First-principles data

DFT-PBEsol gives monoclinic Ag₂Ga₂S₃O [C2, no. 5] a formation energy of -0.67 eV per atom.
hybrid DFT (HSE06) predicts that nitrogen incorporated on the arsenic sublattice (NAs) (site 6 of 8) in trigonal Ga₃AlAs₄ [P3m1, no. 156] (1/24 substitution) has a calculated widest gap near the Fermi level of 0.660 eV and a calculated gap between filled and empty levels of 0.660 eV. When Ga0.75Al0.25As (alloy, F-43m) is measured, the band gap is 1.81 eV (film, 300 K, direct, reflectivity).